Computed values

DFT (PBEsol) predicts that hexagonal diamond silicon (applied [0001]–[1-100] shear of +0.75%) has a directional harmonic mean hole mass ⟨1/mh*⟩⁻¹ of 0.262 m_0, an E_strain of 0.167 meV atom⁻¹ and a shearing stress (τ) of 0.353 GPa. Measurements on unstrained Si (phase not stated) find a hole mass of 0.16 m_e (lowest hole mass). r²SCAN+SOC predicts that MgZn3Hg2S6 (P1) has a directional harmonic mean hole mass ⟨1/mh*⟩⁻¹ of 0.439 m_0.